First-principles data

r2SCAN + spin-orbit coupling predicts that KAgS (Pnma, #62) has a valence-band spin splitting Δv of 0.00 meV, an α (VB spin splitting) of 0.00 eV Å, a spin-orbit-induced spin splitting in the conduction band of 0.00 meV and a spin-splitting strength α in the conduction band of 0.00 eV Å.
r2SCAN + spin-orbit coupling predicts that Ba₅B₄TeO₁₄ (P4/mnc, #128) has a valence-band spin splitting Δv of 0.00 meV, an α (VB spin splitting) of 0.00 eV Å, a spin-orbit-induced spin splitting in the conduction band of 0.00 meV and a spin-splitting strength α in the conduction band of 0.00 eV Å.
r2SCAN + spin-orbit coupling gives In₂S₃ (Cmc2₁, #36) a valence-band spin splitting Δv of 10 meV and a spin-orbit-induced spin splitting in the conduction band of 0.00 meV.
r2SCAN + spin-orbit coupling gives C₁₁H₁₁BrS₃Si (P1̄, #2) a valence-band spin splitting Δv of 0.00 meV, an α (VB spin splitting) of 0.00 eV Å, a spin-orbit-induced spin splitting in the conduction band of 0.00 meV and a spin-splitting strength α in the conduction band of 0.00 eV Å.